{"formula": "Al5Mo3Ti2", "sg": "#166", "xc": "r2SCAN", "formation energy [eV/atom]": -0.1}
{"formula": "Rh2O3(II)-type Fe2O3", "xc": "r²SCAN+U+rVV10", "largest atomic moment [μB]": 3.90, "magnetisation [T]": 0.00, "lead of parallel spins over the best other order [meV per magnetic atom]": -220, "experiment": "Fe2O3 (maghemite): saturation magnetisation = 0.52 T; Fe2O3 (α, R-3c): ordered moment = 4.9 μB (for Fe, 4.2 K)"}
{"formula": "Be2BCN", "sg": "#59", "xc": "r2SCAN", "density [g/cm³]": 2.51, "energy above competing phases [meV/atom]": 250, "cohesive energy [eV/atom]": 5.71}
{"formula": "Sn5Co4", "sg": "#123", "xc": "r2SCAN", "formation energy [eV/atom]": 0.3}
{"formula": "Fe3O(HPO4)2(OH)3", "sg": "Cm", "xc": "r²SCAN+U+rVV10", "density [g/cm³]": 2.83, "energy above competing phases [meV/atom]": 115}
{"formula": "ThFe2Ge2", "sg": "I4/mmm", "xc": "r2SCAN", "magnetic moment [μB/atom]": 0.0}
{"formula": "VCrAl", "sg": "I4mm", "case": "(105) surface", "xc": "r2SCAN", "remark": "may be polar", "surface energy [J/m2]": 2.4}
{"formula": "Zn2Mn(311)", "sg": "#227", "xc": "r2SCAN", "work function [eV]": 4.3}
{"formula": "Cr2RuS5", "sg": "P21/c", "xc": "r²SCAN+rVV10", "density [g/cm³]": 4.71, "energy above competing phases [meV/atom]": 92, "cohesive energy [eV/atom]": 4.54}
{"formula": "Rh3La5Se2(01-18)", "sg": "#166", "xc": "r2SCAN", "work function [eV]": 2.9}
{"formula": "Pd2V2Mg", "sg": "#139", "case": "double counting: fixed, bands: r2scan, kelvin: 600", "xc": "r²SCAN+DMFT at 600 K with a fixed double counting", "magnetic ions' share of the states at the poorer edge of the gap by DMFT, taken as 0 if there is no gap or a wide band sets it [%]": 0.00}
{"formula": "Mg2WSe4", "sg": "Cm", "xc": "r²SCAN+rVV10", "calculated band gap [eV]": 1.5}